Simulation summary

Q: What does PBEsol give for monoclinic SnSi$_{7}$C$_{8}$ (space group Cm)?
A: The calculated smallest direct gap is 1.565 eV.

Task: estimate the EAM (force field) result for orthorhombic Al$_{3}$Ag (space group Cmmm) (+1.6% [010] uniaxial strain, lateral dimensions fixed).
Answer: energy relative to the unstrained cell 1.499 meV/atom and uniaxial stress, positive in tension 1.713 GPa

Task: estimate the mBJ result for tetragonal ZrHfSi$_{2}$O$_{8}$ (space group I$\bar{4}$m2).
Answer: calculated smallest direct gap 5.928 eV

Q: What does PET-OMAD-S (machine-learned potential) give for monoclinic In$_{5}$AlAs$_{6}$ (space group Cm) (+2% [010] uniaxial strain, lateral dimensions fixed)?
A: The energy relative to the unstrained cell is 3.160 meV/atom and the uniaxial stress, positive in tension is 1.829 GPa.

Task: estimate the PBE result for rhombohedral Al$_{2}$CS (space group R$\bar{3}$m) (+0.5% uniaxial deformation along [1$\bar{1}$00]).
Answer: volume 12 Å³ per atom

Task: estimate the MACE-MPA-0 (machine-learned potential) result for trigonal AlInCu$_{2}$S$_{4}$ (space group P$\bar{3}$m1).
Answer: elastic constant C44 3.87 GPa and Poisson's ratio (Hill average) 0.388

Q: What does PBEsol give for monoclinic GeSi$_{3}$ (space group Cm) (+1% [100] uniaxial strain, lateral dimensions fixed)?
A: The hole mass (harmonic mean over directions) is 0.179 m_e, the energy relative to the unstrained cell is 1.097 meV/atom and the uniaxial stress, positive in tension is 1.700 GPa.

Task: estimate the SevenNet-0 (machine-learned potential) result for MgTa2O6 (space group Cmmm).
Answer: formation energy -2.9 eV per atom

Q: What does PBE+U give for KFeV2O7 (space group P2/c)?
A: The lattice constant a is 8.308 Å, the lattice constant b is 4.972 Å, the lattice constant c is 7.010 Å and the β of the conventional cell is 101.7 °.

Q: What does PBE give for B2S2Te (space group I41md) (at 4.5 GPa)?
A: The static dielectric constant is 10.

Task: estimate the r2SCAN result for orthorhombic Ni$_{4}$GeSi$_{3}$ (space group Amm2).
Answer: density of states within about 0.2 eV of the Fermi level 0.275 states/eV per atom

Task: estimate the PBE+D3(BJ) result for monoclinic VMo$_{2}$WSeO$_{7}$ (space group Cm).
Answer: density 6.806 g/cm³, mean distance to the nearest neighbour 2.043 Å, lattice constant a 22.16 Å, lattice constant b 2.828 Å, lattice constant c 4.928 Å and β of the conventional cell 102.6 °